DFT results

We ran PBEsol (partly with r2SCAN force constants) + T-matrix and Boltzmann transport on gallium incorporated on the beryllium sublattice (Ga(Be)) in wurtzite beryllium oxide (net charge -1 per defect, number density 1 x 10^20/cm^3, scattering by free charge carriers excluded) (remark: the same calculation in r2SCAN missed its lab check on dopants that give free carriers) and found that its average inverse relaxation time for phonon-defect scattering at 3 THz (mass term only) is 4.3 ns⁻¹, its average inverse relaxation time for phonon-defect scattering at 4 THz (mass term only) is 26 ns⁻¹, its average inverse relaxation time for phonon-defect scattering at 6 THz (mass term only) is 360 ns⁻¹, its average inverse relaxation time for phonon-defect scattering at 8 THz (mass term only) is 92 ns⁻¹, its average inverse relaxation time for phonon-defect scattering at 12 THz (mass term only) is 56 ns⁻¹ and its average inverse relaxation time for phonon-defect scattering at 16 THz (mass term only) is 74 ns⁻¹.
We ran DD-PBE0 on HSE06 geometries on hafnium incorporated on the magnesium sublattice (Hf(Mg)) in rock-salt magnesium oxide (charge 0, spin 1, about C2h symmetry, nucleus: O with 6 Mg at 2.07 to 2.11 Å, 4.74 Å from the atom with the most spin, mean of 4 alike) and found that its isotropic ¹⁷O hyperfine constant A_iso is -2.48 MHz, its ¹⁷O anisotropic HFCC A_aniso (A∥ = A_iso + 2A_aniso) is -0.15 MHz, its quadrupolar coupling constant χ of oxygen-17 is 0.41 MHz and its N↑ − N↓ in the atom's Voronoi cell is 0.002 electrons.
When interstitial O near the Si(001)/HfSiO4 interface (0.8 Å into the Si from interface 2, the lower (001) face of Si against HfSiO4, bonded to 2 Si at charge 0, bonded to 1 Hf + 1 Si at charge -2) is calculated with DFT-HSE06 (remark: one site in one model; one charge is only metastable; includes a wider rearrangement of the stack; the defect moves or rebonds away from this site; its depth differs with its charge; this method missed its lab check), the energy of the 0/-2 charge transition level above the valence-band maximum of silicon is 1.25 eV, the energy from the 0/-2 defect level up to the conduction band minimum of silicon is -0.12 eV, the (0/-2) charge transition level above the a-HfSiO4 VBM is 4.57 eV, the energy from the 0/-2 transition level up to the amorphous HfSiO4 CBM is 1.32 eV, the energy of the -1/-2 charge transition level above the valence-band maximum of silicon is -0.04 eV and the energy from the -1/-2 defect level up to the conduction band minimum of silicon is 1.17 eV.
We ran DFT-HSE06 on lithium incorporated on the gallium sublattice next to manganese incorporated on the gallium sublattice (Li(Ga)–Mn(Ga)) in hexagonal gallium nitride (charge -2, spin 2, about Cs symmetry, nucleus: Mn with 4 N at 1.85 to 2.04 Å, part of the defect and with the most spin) and found that its N↑ − N↓ in the atom's Voronoi cell is 3.878 electrons, its s-orbital spin population in the atom's PAW sphere is 0.023 electrons, its l = 1 component of the spin population in the atom's PAW sphere is 0.059 electrons and its integrated d spin density inside the atomic PAW sphere is 3.697 electrons.
We ran DD-PBE0 on HSE06 geometries on germanium incorporated on the aluminum sublattice next to yttrium incorporated on the aluminum sublattice (Ge(Al)–Y(Al)) in wurtzite aluminum nitride (No. 186) (charge 0, spin 1/2, about C1 symmetry, nucleus: Al with 4 N at 1.87 to 1.89 Å, 3.17 Å from the atom with the most spin) (remark: this charge is never the stable one) and found that its quadrupole coupling constant C_Q(²⁷Al) is 1.64 MHz and its N↑ − N↓ in the atom's Voronoi cell is 0.014 electrons.
We ran transition-state theory with Eckart tunneling on PBE0-D3(BJ)//ωB97X-D3(BJ) on Cu(Me-amd) + H → Cu(CH3NC(CH2)NCH3) + H2 in the gas phase (Me-amd: N,N'-dimethylacetamidinate) (remark: not checked against measurements) and found that its base-10 logarithm of the limiting high-pressure rate constant k_∞ in cm³ molecule⁻¹ s⁻¹ at 100 °C is -13.4, its base-10 logarithm of the limiting high-pressure rate constant k_∞ in cm³ molecule⁻¹ s⁻¹ at 200 °C is -12.9, its base-10 logarithm of the limiting high-pressure rate constant k_∞ in cm³ molecule⁻¹ s⁻¹ at 300 °C is -12.6 and its base-10 logarithm of the limiting high-pressure rate constant k_∞ in cm³ molecule⁻¹ s⁻¹ at 400 °C is -12.3.
We ran harmonic transition-state theory on rev-vdW-DF2 on the reaction MoCp2* → Mo(Cp)* + (Cp)* on Mo/N-terminated β-Mo2N(001) (remark: this method missed its lab check on barriers; an adsorbate's ring lies on the surface, and has nearly left its metal) and found that its log₁₀ of the forward rate constant k_f (s⁻¹) at 200 °C is 9.0, its log₁₀ of the forward rate constant k_f (s⁻¹) at 300 °C is 9.9 and its log₁₀ of the forward rate constant k_f (s⁻¹) at 400 °C is 10.6.
We ran rev-vdW-DF2 on the reaction CO* → C* + O* on Al-terminated RuAl(100) precovered with 11.2 CO per nm² (1.07 nm² cell) (remark: this method missed its lab check on clean surfaces' barriers; the surface itself rearranges) and found that its energy barrier for the surface reaction from the adsorbed initial state is 2.01 eV and its energy of the activated complex relative to the reactant in the gas phase is 1.94 eV.
When an O atom (of a hydroxyl; neighbours Zn at 2.05 Å (which has 4 O), In at 2.16 Å (6 O), In at 2.57 Å (6 O); H at 0.968 Å; 0.97 Å from the defect) at interstitial H (charge +1; as a hydroxyl; nearest metals Zn at 2.4 Å, In at 2.6 Å, In at 2.7 Å, Ga at 2.9 Å and In at 3.4 Å) in InGaZnO4 in a low-density amorphous state at 5.53 g/cm³ (1 eV broadening, energies calibrated against the measured ZnO peak) is calculated with r2SCAN with half a core hole (remark: not checked against measurements; a learned potential made the glass; includes a lasting rearrangement of the glass), the absolute height of the 1st of 3 peaks in the oxygen K-edge absorption spectrum is 1.12 Mb, the O K-edge XANES peak height (absolute cross section, 2nd of 3 peaks) is 0.79 Mb and the O K-edge NEXAFS cross section at the 3rd of 3 maxima is 0.96 Mb.
When lanthanum incorporated on the zirconium sublattice next to tungsten incorporated on the hafnium sublattice (La(Zr)–W(Hf)) in ordered Hf0.5Zr0.5O2 (No. 7) (polar orthorhombic phase, Hf and Zr in alternate (001) planes, charge -2, spin 3/2, about C1 symmetry, nucleus: O with 1 Hf at 2.03 Å and 2 Zr at 2.04 to 2.15 Å, 2.85 Å from the atom with the most spin) is calculated with PBEsol on HSE06 geometries (remark: the sign means little, as η is near 1), the quadrupolar coupling constant χ of oxygen-17 is 0.90 MHz.
When the reaction La-O + CH3OH → La-OCH3 + H-O of one molecule with one La-O bond in non-crystalline La2Si2O7 (min. found across such bonds) is calculated with PBE0-D3(BJ) on r2SCAN+rVV10 geometries (remark: barely checked against measurements; a learned potential made the glass; probably about 0.2 eV too low, to judge by coupled cluster on molecules; the search is unsure in glasses with a metal; the molecule may have easier ways to react), the energy of the activated complex relative to the free gas and the bare glass is -0.55 eV.
We ran DFT-r2SCAN on an extra Cl atom in amorphous Ir45Ta55 (mean over cells, without zero-point energy) (remark: not checked against measurements; the glass itself settled at a site, which makes this unsure; a most stable site has a host atom moved to another place, and a lower one may have been missed; an unconverged hop may be higher; a site's energy may be too low, if the glass itself settled; for H in metallic glasses such barriers are mostly above the measured ones; a learned potential made the glass) and found that its diffusion energy barrier is 2.73 eV.
When an Ca atom inserted into amorphous ZrO2 (charge q = +2, E_F − E_VBM = E_g/2, mean of the per-cell minimum-energy sites) is calculated with PBEsol on r2SCAN geometries (remark: not checked against measurements; a learned potential made the glass), the E_sol vs. bulk Ca is -4.63 eV and the E_sol (ref. free Ca atom) is -6.74 eV.
We ran LAK on r2SCAN geometries on an O atom (bonded to 3 Ga and 1 Zn; 2.76 Å from the defect) at an O vacancy holding one H (charge +1; as H on metal; the missing O was bonded to 2 Ga and 2 Zn; nearest metals Ga at 1.7 Å, Ga at 2.2 Å, Zn at 2.5 Å, Zn at 2.5 Å and Zn at 2.9 Å) in amorphous GaZnO_x (Ga/Zn = 2/1) (remark: such values missed their lab check; a learned potential made the glass) and found that its NQCC C_Q for ¹⁷O is -2.67 MHz.
When the dissociation of BHOC(CF3)(CHC(CF3)(O))* into hfac* and BH* on the Rh(100) surface (hfac: hexafluoroacetylacetonate) is calculated with harmonic transition-state theory on rev-vdW-DF2 (remark: this method missed its lab check on barriers; further bonds break past the saddle), the log₁₀ of the forward rate constant k_f (s⁻¹) at 200 °C is 5.8, the log₁₀ of the forward rate constant k_f (s⁻¹) at 300 °C is 7.1, the log₁₀ of the forward rate constant k_f (s⁻¹) at 400 °C is 7.9 and the log10 of the reverse rate constant in s⁻¹ at 300 °C, per site at unit coverages is 4.0.
We ran harmonic transition-state theory on rev-vdW-DF2 on CHNH* → CNH* + H* on the Al-terminated D0₂₃ ZrAl3(110) surface (remark: this method missed its lab check on barriers; a much lower path may exist) and found that its log₁₀ of the forward rate constant k_f (s⁻¹) at 200 °C is -0.2, its log₁₀ of the forward rate constant k_f (s⁻¹) at 300 °C is 2.2, its log₁₀ of the forward rate constant k_f (s⁻¹) at 400 °C is 3.9 and its log10 of the reverse rate constant in s⁻¹ at 300 °C, per site at unit coverages is 7.6.